Computed values

(100) gamma-phosphorus(V) nitride surface [Imm2, no. 44], 3.9 Å film; LAK; ionization potential: 5.1 eV
(110) 3C-carborundum surface, 15.5 Å film, hydrogen-capped; r2SCAN; ionization potential: 5.3 eV
(010) Al6 As1 P4 Sb1 surface [Cm, no. 8], 11.9 Å film; PBEsol; ionization potential: 5.1 eV
ZrO2 [P42/nmc], (100) surface, 5.4 Å film; PBE; ionization potential: 4.9 eV
(010) Nb1 Se3 Ta1 surface [P2_1/m, no. 11], 5.2 Å film; PBE; ionization potential: 4.7 eV
(11-20) Pb2 S2 Se1 Sn1 surface [P3m1, no. 156], 8.5 Å film; HSE06@PBE; ionization potential: 4.8 eV
(11-20) ordered ZnSe0.5Te0.5 surface [P3m1, no. 156], 8.4 Å film; HSE06@PBE; ionization potential: 6.1 eV
Cu3AlIn2O6 [C2/m], (010) surface, 9.5 Å film; PBE; ionization potential: 4.1 eV
YCrO3 (yttrium orthochromite) [Pnma, no. 62], (100)-oriented surface, 8.3 Å film; PBEsol (remark: not the ground state); ionization potential: 3.9 eV
Ge1 Sb2 Se1 Te3 [Cm, no. 8], sheet, 1 layer; HSE06@PBE (remark: doubtful); ionization potential: 4.8 eV
Sc2Ge2S5 [P-3m1], sheet, 2 layers; HSE03; ionization potential: 6.2 eV
Al3NPAs [Imm2], (010) surface, 7.4 Å film; r2SCAN; ionization potential: 4.9 eV
AuGaO3 [Cc], (010) surface, 18.8 Å film; HSE06@PBE; ionization potential: 7.3 eV
BiSi2NbO8 [I-4m2], (100) surface, 3.4 Å film; r2SCAN; ionization potential: 6.7 eV
InAs (indium monoarsenide), (110) film, about 9 Å thick, with N for the outermost As; HSE06@PBE; ionization potential: 5.2 eV
(110) zincblende mercury(II) selenide surface, 13.1 Å film; HSE06; ionization potential: 5.7 eV; vs expt.: HgSe (F-43m): ionisation energy = 5.8 eV (photoelectric threshold)
LiSi2N3 [Cmc21], (110) surface, 4.6 Å film; LDA; ionization potential: 5.6 eV
(100) β-GaAlO3 surface [C2/m, no. 12], 11.8 Å film; HSE06@PBE; ionization potential: 8.2 eV
Br2 Cl2 Pd1 Pt1, sheet; LDA (remark: doubtful); ionization potential: 6.3 eV
(100) alpha-PbO2-type tin(IV) oxide surface, 7.1 Å film; PBE; ionization potential: 7.8 eV; vs expt.: SnO2 (P42/mnm): ionisation energy = 7.9 eV (valence band maximum relative to vacuum)
(11-20) Ca1 Pb1 Te2 surface [R-3m, no. 166], 9.0 Å film; PBEsol; ionization potential: 4.7 eV
(110) zincblende Sn0.5Ge0.5 surface, 8.6 Å film, hydrogen-capped; PBE; ionization potential: 4.5 eV
Pt1 S4 Sn1 [C2/m, no. 12], sheet, 1 layer; HSE06@PBE; ionization potential: 6.7 eV
BN [P-6m2], sheet, 3 layers; HSE06@PBE; ionization potential: 6.6 eV